Simulation summary

[r2SCAN+rVV10] HF-dosed fluorinated α-Al2O3(0001), 15.3 bridging F/nm² before dosing and 1.5 HF/nm² adsorbed, 1.37 nm² cell (remark: a rebuilt layer, which a real surface needn't reach): avg. Bader charge of added F (bonded to 3 Al, ≥1 of them > 0.6 Å above it) = -0.93 e, average d(F–Al) (added F bound to 3 Al, one or more of which sit over 0.6 Å above it) = 1.948 Å
[RPBE//rev-vdW-DF2] CHC adsorbed on Rh(111) (remark: the same calculation in rev-vdW-DF2 missed its lab check): formation energy w.r.t. CH4(g) + H2(g) = 3.20 eV
[detailed balance with unit sticking on RPBE//rev-vdW-DF2] MoO2Cl* on the Si-terminated hexagonal MoSi2(10-11) surface (remark: the same calculation in rev-vdW-DF2 missed its lab check on binding energies): base-10 logarithm of the desorption rate constant in s⁻¹ at 200 °C = -14.6, base-10 logarithm of the desorption rate constant in s⁻¹ at 300 °C = -8.8, base-10 logarithm of the desorption rate constant in s⁻¹ at 400 °C = -4.7
[HSE] HfSiO4 (space group I41/amd), Si on Hf's site, in its lowest form at each charge (remark: not checked against measurements): defect relaxation volume in charge state -1 at EF = E_VBM = 2.7 Å3, relaxation volume at charge -1, Fermi level at the bottom of the conduction band = -1.2 Å3
[CCSD(T)//ωB97X-D3(BJ)] gas-phase dissociative ionization e⁻ + c-C4H2F4 → C4H2F3⁺ (SMILES F[C]1C=CC1(F)F) + F + 2 e⁻, parent molecule: 3,3,4,4-tetrafluorocyclobutene: thermochemical threshold at 0 K = 12.84 eV
[ωB97M-V//ωB97X-D3(BJ)] the gas-phase dissociation PHEt⁺ (rearranged) → PEt + H⁺ (remark: not checked against measurements): reaction energy for dissociation at 0 K = 8.90 eV
[ωB97M-V without VV10//ωB97X-D3(BJ)] gaseous InCl2(NEtMe), name: dichloro(ethylmethylamido)indium: magnitude of the dipole moment = 3.43 D
[LDA] Be-substituted polar orthorhombic ZrO2 with Be on 3.12% of cation sites and 1.56% of the O sites vacant to compensate it, stress-free, one quasi-random Zr31BeO63 cell, lowest unconstrained path found for polarization reversal in 32 formula units (remark: not checked against measurements): ferroelectric switching barrier = 15.7 meV per formula unit
[r2SCAN ΔSCF] a-GaZnO (Ga:Zn = 1:2), O atom (neighbours Zn at 1.90 Å (which has 4 O), Zn at 1.91 Å (3 O), Zn at 1.93 Å (4 O); 2.94 Å from the defect) at an O vacancy holding two H (charge 0; as two H on metals; the missing O was bonded to 1 Ga and 3 Zn; nearest metals Zn at 1.6 Å, Ga at 1.9 Å, Zn at 1.9 Å, Zn at 3.0 Å and Zn at 3.2 Å) (remark: not checked against measurements; a learned potential made the glass): O 1s XPS binding energy shift vs. the mean over O atoms in the defect-free film = -1.16 eV
[HSE06 on r2SCAN geometries] SnO2 (tetragonal, P42/mnm) with 3.12% Zr occupancy of the Sn site (8.6×10²⁰ cm⁻³), periodic array of neutral dopants, at the undoped r2SCAN lattice, no spin-orbit coupling (remark: not checked against measurements): dopant-induced VB edge shift (host-core reference) = 0.002 eV, fraction of spectral weight preserved at the valence band edge = 100 %, fraction of the valence band edge state on zirconium = 0.0 %, CBM energy of the doped crystal relative to the pristine CBM, after alignment at the host cores = 0.138 eV, unfolded weight at the conduction band edge Ec = 95 %, fraction of the conduction band edge state on zirconium = 0.4 %
[r2SCAN with semicore states] amorphous In2O3, O atom (bonded to 4 In at 2.14 to 2.29 Å), defect-free, quenched sample 3 (remark: such values missed their lab check; a learned potential made the glass): ¹⁷O quadrupole coupling C_Q (eQV_zz/h) = -1.93 MHz
[ωB97X-D3(BJ)] gaseous GaMe(OH2)⁻, doublet, in loosely held pieces, anion of: aqua(methyl)gallium (remark: more diffuse functions might bind the anion more; the ion is at best metastable): zero-point energy EZP = 1.544 eV, harmonic frequency of the softest vibrational mode = 32 cm-1, highest harmonic frequency ω_max = 3793 cm-1
[r2SCAN+rVV10] vacancy-compensated Mg-doped Hf0.5Zr0.5O2 (monoclinic, P21/c) with 6.25% Mg on cation sites and 3.12% vacancies on O sites, clamped to the polar phase's (111) plane at 0% biaxial strain, in its own lowest orientation, one quasi-random Hf15Zr15Mg2O62 cell (remark: the monoclinic phase is strongly distorted): average AIM (Bader) charge of Mg = 1.77 e, average AIM (Bader) charge of Hf = 2.72 e, average AIM (Bader) charge of Zr = 2.69 e, average AIM (Bader) charge of O = -1.37 e
[r2SCAN ΔSCF on r2SCAN+rVV10 geometries] hydroxylated monoclinic HfO2(-111) surface (2.3 terminal OH/nm², 2.3 bridging OH/nm²), Ta atom (bonded to 5 Cl, and to O of the surface) of intact adsorbed TaCl5, coverage 0.76 per nm² (remark: not checked against measurements; a bond of the surface opens; less sure, as electrons probably drifted into a level that the hole pulls down; less sure for a transition metal in a compound): Ta 4f7/2 CLS relative to Ta coordinated to 5 Cl in an isolated TaCl5 molecule = -1.90 eV, screening term in ΔEB(Ta 4f7/2) relative to Ta bound to 5 Cl in TaCl5(g) = -1.26 eV
[PBE0-D3(BJ)] gas-phase reaction Sc(OtBu)3 → Sc(OH)(OtBu)2 + Me2C=CH2: modulus of the imaginary harmonic frequency of the transition structure = 1874 cm-1, transition-state C-H bond length (bond being broken) = 1.318 Å, transition-state O-C bond length (bond being broken) = 2.020 Å, transition-state O-H bond length (bond being formed) = 1.326 Å
[ωB97X-D3(BJ)] gaseous CF3SO3H⁻, doublet, in loosely held pieces, anion of: trifluoromethanesulfonic acid: lowest Hirshfeld partial charge on any F atom = -0.32 e, highest net charge on an individual fluorine atom from Hirshfeld population analysis = -0.09 e, C Hirshfeld charge = 0.05 e, S Hirshfeld charge = 0.41 e, lowest Hirshfeld spin population on a single F atom = 0.00, maximum Hirshfeld spin population on a single F atom = 0.10
[transition-state theory on optB88-vdW//r2SCAN+rVV10 (no better than guessing on published processes)] bare W(110) vs. amorphous Si3N4, NH2 and NH densities 4.3 and 4.3 nm⁻², initial uptake of HfCl4 after the inhibitor butyltrihydroxysilane (100 Pa; a layer with a one-molecule gap in each cell wherever it stays), precursor at 10 Pa (remark: r2SCAN+rVV10 missed its lab check on sticking probabilities; first steps on ideal surfaces, not a film's selectivity; one patch of a glass that a learned potential made; the slab has a lower form; this approach missed its lab check on selectivity; uptake on Si3N4 may be too high; uptake on W(110) is rough): log10 of the uptake rate ratio of W(110) to Si3N4 at 150 °C = -7.3, log10 of the uptake rate ratio of W(110) to Si3N4 at 250 °C = -6.9, log10 of the uptake rate ratio of W(110) to Si3N4 at 350 °C = -6.7
[PBE0-D3(BJ)] gaseous WF3: energy of the broken-symmetry doublet relative to the quartet = 32.2 kJ mol⁻¹
[PBEsol + Landauer transport] C at the Σ5 symmetric tilt GB in bcc Mo with boundary plane (310) and tilt axis [001], interstitial, 6.37 solute atoms per nm² (remark: the same calculation in r2SCAN missed its lab check on pure metals' clean boundaries; the solute changed the boundary's structure): RA_doped − RA_clean = 0.949 fΩ m², Sharvin-corrected specific resistance = 1.59 fΩ m², electron reflection coefficient R (mean) = 66.7 %, ballistic Landauer conductance per unit area = 0.4208 ×10¹⁵ S/m²
[a mean-field microkinetic model on r2SCAN+rVV10//rev-vdW-DF2 (worse than guessing on published processes)] thermal Ru ALD cycle Ru(EtCp)2/purge/O2/purge/CH3OH/purge on Ru(0001), doses: 10 Pa for 2 s then 100 Pa for 10 s then 100 Pa for 10 s, with 5 s purges (remark: this model missed its lab check; the model has no sink for the precursor's carbon, so any that stays limits growth; no sign that the precursor is stable): ALD process window, max. temperature (50–400 °C scanned) = 400 °C
[rev-vdW-DF2//r2SCAN+rVV10] bare m-WO3(001) surface, etch step NF3(g) → 2 F (each on 1 W) + NF (on 1 O) (NF3 breaking its N-F bond), 1.08 nm² cell (remark: not checked against measurements): energy of adsorption before the reaction step (negative if bound) = -0.31 eV, reaction energy from the separated reactants to the product = -1.93 eV
[r2SCAN+rVV10] TiCl4 adsorbed on H-terminated 4H-SiC(000-1), with one H on each top C atom, coverage 1.02 per nm², intact (remark: the gap nearly closes, so it's sensitive to the cell and method): shortest adsorbate-surface Cl(ads)···H(surf) contact (non-bonded) = 2.88 Å, largest change in Ti-Cl bond length on adsorption = 0.010 Å
[rev-vdW-DF2//r2SCAN+rVV10] initially bare wurtzite ZnO(10-10), after replacing 6.0 O per nm² by 2 Br each, 1.34 nm² cell: vacuum level offset between the modified and unmodified surfaces (modified minus unmodified), referenced to the bulk-like region of the slab = 1.09 eV
[LAK on r2SCAN geometries] amorphous Ga-Zn oxide (Ga:Zn = 2:1), O atom (bonded to 2 Ga and 1 Zn; 3.04 Å from the defect) at interstitial H (charge -1; as H on metal; nearest metals Ga at 1.6 Å, Zn at 1.8 Å, Ga at 2.9 Å, Ga at 3.2 Å and Zn at 3.2 Å) (remark: such values missed their lab check; a learned potential made the glass; usually not the lowest form at this charge; includes a lasting rearrangement of the glass): ¹⁷O quadrupole coupling C_Q (eQV_zz/h) = 4.71 MHz
[RPBE//rev-vdW-DF2] SiH adsorbed on Ir(111) (remark: the same calculation in rev-vdW-DF2 missed its lab check): formation energy w.r.t. SiH4(g) + H2(g) = -1.68 eV
[r2SCAN ΔSCF] m-phase HfO2(010) film between TiN(001) contacts, Hf atom (bonded to 5 O at 1.97 to 2.28 Å and 1 N at 2.28 Å; 2.3 Å into the monoclinic HfO2(010) from the electrode's outer plane) in a stack (remark: atoms' shifts narrowly missed their lab check; one small model of the interface; the stack has a lower, rebuilt form; a final state screened by an electron from the metal, up to 1 eV under the poorly screened one; the oxide's binding energies are probably too high): Hf 4f XPS binding energy difference (solid vs. Fermi level minus gas-phase HfF4 vs. vacuum level) = -8.77 eV
[B2GP-PLYP-D3(BJ)//ωB97X-D3(BJ)] dissociative ionization of gaseous PbCl by electron impact to form Pb⁺ + Cl + 2 e⁻ (remark: not checked against measurements): thermochemical threshold at 0 K = 10.23 eV
[HSE06 on r2SCAN geometries] amorphous Ga-Zn oxide (Ga:Zn = 1:1), O atom (bonded to 3 Ga; 3.23 Å from the defect) at an O vacancy (charge 0; the missing O was bonded to 2 Ga and 1 Zn; nearest metals Ga at 1.4 Å, Zn at 1.8 Å, Ga at 2.1 Å, Ga at 3.3 Å and Zn at 3.3 Å) (remark: such values missed their lab check; a learned potential made the glass): ¹⁷O quadrupole coupling C_Q (eQV_zz/h) = 5.76 MHz
[r²SCAN] aluminium nitride, Ba_Al, charge -1: Ba displacement from the ideal lattice site = 0.15 Å
[RPBE//r2SCAN+rVV10] (10-14)-oriented NiCl2 surface, reaction Ni(PMe3)2* + 2 Cl* → Ni vacancy + NiCl2(PMe3)2(g) at a top Ni atom (originally bonded to 5 Cl), 1.44 nm² cell (remark: not checked against measurements; another spin state is close in energy; its electronic state is in doubt): etch product desorption energy = -0.43 eV
[r2SCAN ΔSCF] amorphous phase of In-Ga-Zn-O with 5:1:3 cation stoichiometry, In atom (neighbours O at 2.11, 2.17, 2.17, 2.20 and 2.32 Å; H at 1.88 Å; nearest metal Ga at 3.11 Å; 1.88 Å from the defect) at interstitial H (charge -1; as H on metal; nearest metals In at 1.9 Å, In at 2.1 Å, Ga at 2.2 Å, Zn at 3.0 Å and Zn at 3.1 Å) (remark: not checked against measurements; a learned potential made the glass; usually not the lowest form at this charge; without the cell's charged background, about 0.2 eV higher per unit of positive charge): In 3d XPS binding energy shift vs. the mean over In atoms in the defect-free film = -0.17 eV
[r²SCAN] AlAs (space group F-43m), in tension along [110], other stresses relaxed: stiffness of the softest long-wavelength acoustic mode at a tensile strain of 22.5% = 6.3 GPa